Calculated properties

SnRuTe [P21/c]; DFT-r2SCAN; formation energy: -0.26 eV/atom
tantalum metal [Im-3m, No. 229]; DFT-r2SCAN; formation energy: 0.00 eV/atom
Ba2B10O17 [P-1]; DFT-r2SCAN; formation energy: -2.77 eV/atom
Cd2Si2AsP3 [C2]; DFT-r2SCAN; formation energy: -0.27 eV/atom
CuGa<sub>2</sub>O<sub>10</sub>Se<sub>3</sub> [Pmna, No. 53]; DFT-r2SCAN; formation energy: -1.19 eV/atom
CdSe0.1Te0.9 [P63mc], random alloy; r²SCAN+rVV10; formation energy: -0.53 eV/atom
Ba<sub>2</sub>Ge<sub>2</sub>RhRu [P-4m2, No. 115]; r²SCAN+rVV10; formation energy: -0.63 eV/atom
MoO<sub>4</sub>W [P-1, No. 2]; DFT-r2SCAN; formation energy: -2.12 eV/atom
GeN<sub>3</sub>Y<sub>4</sub> [P6<sub>3</sub>/mmc, No. 194]; DFT-r2SCAN; formation energy: -1.64 eV/atom
lutetium orthothiophosphate [P2<sub>1</sub>/c, No. 14]; r²SCAN+rVV10; formation energy: -1.17 eV/atom
orthorhombic SnHfTe4 [#36]; r²SCAN+rVV10; formation energy: -0.57 eV/atom
Cu<sub>2</sub>ZnSi<sub>0.083</sub>Ge<sub>0.917</sub>Te<sub>4</sub> [I-42m, No. 121], random substitutional alloy; r²SCAN+rVV10; formation energy: -0.20 eV/atom
cobalt mononitride [F-43m, No. 216]; DFT-r2SCAN; formation energy: 0.11 eV/atom
Fe2TiO5 [C2/c]; r²SCAN+U; formation energy: -2.27 eV/atom [experimental value: Fe2TiO5 (pseudobrookite, Cmcm): formation enthalpy -1753.5 kJ/mol (298 K)]
cubic perovskite calcium titanium oxide; DFT-r2SCAN; formation energy: -3.38 eV/atom [experimental value: CaTiO3 (orthorhombic perovskite, Pnma): formation enthalpy -1660.6 kJ/mol (298 K)]
GeSe0.5S1.5 [I-42d], random alloy; r²SCAN+rVV10; formation energy: -0.37 eV/atom
Sc<sub>0.25</sub>La<sub>0.75</sub>Pd<sub>3</sub> [Pm-3m, No. 221], random substitutional alloy; DFT-r2SCAN; formation energy: -0.82 eV/atom
TiTeSe [P-3m1, No. 164], random substitutional alloy; r²SCAN+rVV10; formation energy: -1.06 eV/atom
Pb0.889Mg0.111Se [Fm-3m], random alloy; r²SCAN+rVV10; formation energy: -0.74 eV/atom
spinel Ni<sub>3</sub>O<sub>4</sub>; r²SCAN+U; formation energy: -1.02 eV/atom
Cu2MgSiSeS3 [Pmn21], random alloy; DFT-r2SCAN; formation energy: -0.79 eV/atom
Ca<sub>2</sub>CoSi [Fmm2, No. 42]; r²SCAN+rVV10; formation energy: -0.26 eV/atom
BaNb<sub>0.5</sub>Sn<sub>0.5</sub>O<sub>3</sub> [Pm-3m, No. 221], random substitutional alloy; DFT-r2SCAN; formation energy: -2.76 eV/atom
CuIn<sub>0.25</sub>B<sub>0.75</sub>Se<sub>2</sub> [I-42d, No. 122], random substitutional alloy; DFT-r2SCAN; formation energy: -0.23 eV/atom
V<sub>0.875</sub>Sn<sub>0.125</sub>O<sub>2</sub> [Pmma, No. 51], random substitutional alloy; r²SCAN+U (remark: The cell didn't keep the structure that is given, since the atoms of one kind of site moved 0.20 Å together, so its values are those of a distorted form); formation energy: -2.38 eV/atom
CaFe2Cu2Al8 [I4/mmm], random alloy; DFT-r2SCAN; formation energy: -0.28 eV/atom
Lu<sub>2</sub>Ru<sub>1.75</sub>Sn<sub>0.25</sub>O<sub>7</sub> [Fd-3m, No. 227], random substitutional alloy; DFT-r2SCAN; formation energy: -2.46 eV/atom
Ba<sub>0.095</sub>Pb<sub>0.905</sub>TiO<sub>3</sub> [P4mm, No. 99], random substitutional alloy; DFT-r2SCAN; formation energy: -2.62 eV/atom
Y0.5La0.5B6 [Pm-3m], random alloy; DFT-r2SCAN; formation energy: -0.54 eV/atom
AlN<sub>0.967</sub>As<sub>0.033</sub> [P6<sub>3</sub>mc, No. 186], random substitutional alloy; DFT-r2SCAN; formation energy: -1.54 eV/atom
MgMo<sub>0.75</sub>Cr<sub>0.25</sub>O<sub>4</sub> [C2/m, No. 12], random substitutional alloy; DFT-r2SCAN; formation energy: -2.43 eV/atom
AlSbAs (As fraction 0.255) [F-43m, No. 216], random substitutional alloy; r²SCAN+rVV10; formation energy: -0.31 eV/atom